DFT results

We ran DFT-r2SCAN on an H atom (of a hydroxyl; nearest O at 0.968 and 2.73 Å; its O has Zn at 1.97 Å (which has 4 O), In at 2.16 Å (3 O), In at 2.55 Å (6 O)) at interstitial H (charge -1; as a hydroxyl; nearest metals Zn at 2.4 Å, In at 2.6 Å, In at 3.0 Å, Ga at 3.2 Å and Ga at 3.2 Å) in amorphous InGaZnO4 with a low mass density of 5.24 g cm⁻³ (remark: such values missed their lab check, which had only other elements; a learned potential made the glass; metals trap two of the electrons, and in HSE06 such forms are almost never as stable as charge +1; includes a lasting rearrangement of the glass) and found that its quadrupole coupling C_Q of ²H is 0.295 MHz and its field-gradient asymmetry η is 0.03.